Computed values

## a 4-layer stack of BN in Ab Bc Ca Ac stacking, sites lettered from the bottom, anions in capitals
optB86b-vdW results
remark: not checked against measurements
spacing between the facing atomic planes of layers 1 and 2 (from the bottom): 3.258 Å
spacing between the facing atomic planes of layers 2 and 3 (from the bottom): 3.251 Å
spacing between the facing atomic planes of layers 3 and 4 (from the bottom): 3.275 Å

## 5L WS2 (AbA/BcB/AbA/BcB/AbA), bottom-up stacking notation, uppercase anions
r²SCAN+rVV10 results
spacing between the facing atomic planes of layers 1 and 2 (from the bottom): 3.130 Å
spacing between the facing atomic planes of layers 2 and 3 (from the bottom): 3.121 Å
spacing between the facing atomic planes of layers 3 and 4 (from the bottom): 3.121 Å
spacing between the facing atomic planes of layers 4 and 5 (from the bottom): 3.130 Å

## a stack of MoS2, WS2 and WS2 (bottom to top) in AbA BcB CaC stacking, sites lettered from the bottom, anions in capitals, strained to a common lattice
r²SCAN+rVV10 results
remark: not checked against measurements
spacing between the facing atomic planes of layers 1 and 2 (from the bottom): 3.119 Å
spacing between the facing atomic planes of layers 2 and 3 (from the bottom): 3.131 Å

## 5-layer MoS2 with AbA BaB AcA BaB AbA stacking, bottom-up stacking notation, uppercase anions
rev-vdW-DF2 results
remark: not checked against measurements
spacing between the facing atomic planes of layers 1 and 2 (from the bottom): 3.042 Å
spacing between the facing atomic planes of layers 2 and 3 (from the bottom): 3.016 Å
spacing between the facing atomic planes of layers 3 and 4 (from the bottom): 3.016 Å
spacing between the facing atomic planes of layers 4 and 5 (from the bottom): 3.042 Å

## a 3-layer stack of WSe2 in AbA BcB AbA stacking, sites lettered from the bottom, anions in capitals
r²SCAN+rVV10 results
spacing between the facing atomic planes of layers 1 and 2 (from the bottom): 3.281 Å
spacing between the facing atomic planes of layers 2 and 3 (from the bottom): 3.281 Å

## vdW trilayer of WSe2 (AbA, bottom), MoSe2 (CaC, middle) and WSe2 (AcA, top), stacking written from the bottom layer up, anion sites capitalized, lattice mismatch fully accommodated by strain
optB86b-vdW results
remark: not checked against measurements
spacing between the facing atomic planes of layers 1 and 2 (from the bottom): 3.186 Å
spacing between the facing atomic planes of layers 2 and 3 (from the bottom): 3.180 Å

## 4-layer stack of InSe in AbbA CaaC AccA CaaC stacking, bottom-up stacking notation, uppercase anions
DFT-LDA results
remark: not checked against measurements
spacing between the facing atomic planes of layers 1 and 2 (from the bottom): 2.872 Å
spacing between the facing atomic planes of layers 2 and 3 (from the bottom): 2.951 Å
spacing between the facing atomic planes of layers 3 and 4 (from the bottom): 2.949 Å

## a 4-layer stack of H-MoTe2 in AbA BcB CbC AcA stacking, sites lettered from the bottom, anions in capitals
rev-vdW-DF2 results
remark: not checked against measurements
spacing between the facing atomic planes of layers 1 and 2 (from the bottom): 3.440 Å
spacing between the facing atomic planes of layers 2 and 3 (from the bottom): 3.403 Å
spacing between the facing atomic planes of layers 3 and 4 (from the bottom): 3.440 Å